Computed values

DFT (r2SCAN) run on Sn2Si5Ge in P3m1, -0.5% uniaxial strain along [11-20] finished: volume = 23.8 Å³/atom
SevenNet-0 (machine-learned potential) run on CsCl-type AgMg finished: energy relative to the P3m1 structure = -148.3 meV/atom
PBE+D3 run on montroydite (mercuric oxide) in No. 62 finished: hole mass (harmonic mean over directions) = 1.298 m_e
DFT-PBEsol run on ZrHfSe4 in No. 14 finished: density = 6.640 g/cm³, mean distance to the nearest neighbour = 2.617 Å, lattice constant a = 6.991 Å, lattice constant b = 6.627 Å, lattice constant c = 6.989 Å, β of the conventional cell = 115.2 °